First-principles data

r2SCAN+rVV10 gives BiO₂Zr₂ (space group I4/mmm, no. 139) a density of 8.72 g/cm³, an energy above competing phases of 56 meV/atom, a cohesive energy of 6.47 eV/atom and a states at Fermi level of 0.30 per eV per atom.

r²SCAN gives fluorite-type Ga₂Pt (space group Fm-3m, no. 225) a density of 10.63 g/cm³, an energy above competing phases of -44 meV/atom, a cohesive energy of 4.42 eV/atom and a states at Fermi level of 0.36 per eV per atom.

r²SCAN gives GeO₆Si₂ (space group C2, no. 5) a density of 3.22 g/cm³, an energy above competing phases of 34 meV/atom and a cohesive energy of 5.92 eV/atom.

r2SCAN+rVV10 gives MoO₆Sc₂ (space group P321, no. 150) a density of 4.51 g/cm³, an energy above competing phases of 6 meV/atom and a cohesive energy of 6.61 eV/atom.

r²SCAN predicts that YAu6Si2 (space group P4/mmm) has a density of 13.57 g/cm³, an energy above competing phases of 10 meV/atom, a cohesive energy of 4.14 eV/atom and a states at Fermi level of 0.31 per eV per atom.

r²SCAN predicts that Nb₃Pt (space group Fm-3m, no. 225) has a density of 11.49 g/cm³, an energy above competing phases of 179 meV/atom, a cohesive energy of 6.52 eV/atom and a states at Fermi level of 1.02 per eV per atom. Experimentally, Nb3Pt (Pm-3n) has a density of 11.5 g/cm³.

r²SCAN predicts that Ba₄Ge₂Se₃Te₅ (space group P1, no. 1) has a density of 5.20 g/cm³, an energy above competing phases of 12 meV/atom and a cohesive energy of 3.88 eV/atom.

r²SCAN gives 1T-chromium diselenide a density of 5.57 g/cm³, an energy above competing phases of 53 meV/atom, a cohesive energy of 3.49 eV/atom and a states at Fermi level of 0.51 per eV per atom.